{"formula": "substitutional Ru on the Al site at the Σ5(210)[001] symmetric tilt grain boundary of CsCl-type RuAl", "case": "solute coverage 2.51 atoms/nm²", "xc": "DFT (PBEsol)", "remark": "the functionals differ on the solute's moment", "μ(Ru solute) [μB]": 0.00}